Calculated properties

ordered AlSe0.5S0.5 in P-6m2, hexagonal, ε_biax = -0.8% in the (0001) plane
functional: PET-OMat-S+D3(BJ) (machine-learned potential)
frequency of the lowest Γ-point optical mode (negative values denote imaginary frequencies): 27.42 cm⁻¹

NbSiC2 in P-4m2, tetragonal
functional: DFT (PBE)
frequency of the lowest Γ-point optical mode (negative values denote imaginary frequencies): 195.5 cm⁻¹